Calculated properties

CdTe, nearest-neighbor V$_{\mathrm{Te}}$–As$_{\mathrm{Te}}$ pair, charge +1, atom: Te with 4 Cd at 2.76 to 2.88 Å, 4.7 Å from the defect; PBEsol ΔSCF on r2SCAN geometries (remark: such values missed their lab check, which had only other elements); core-level Te 3d binding-energy shift (relative to the perfect crystal) 0.38 eV